Calculated properties

Within r2SCAN, against HSE06's band edges, a Ga_Ge center in BeGeN2 (I-42d, no. 122) is found to have a gallium acceptor depth relative to the valence band edge of 0.51 eV and a depth of the deepest CTL from the closest band edge of 0.51 eV.